[LAK on r²SCAN geometries] amorphous InGaZnO4, O atom (bonded to 2 In and 2 Zn; 3.37 Å from the defect) at an O vacancy (charge +2; the missing O was bonded to 2 In and 1 Zn; nearest metals Zn at 2.0 Å, In at 2.1 Å, In at 2.3 Å, Zn at 2.7 Å and Zn at 3.1 Å) (remark: such values missed their lab check; a learned potential made the glass): quadrupole coupling C_Q of ¹⁷O = 3.08 MHz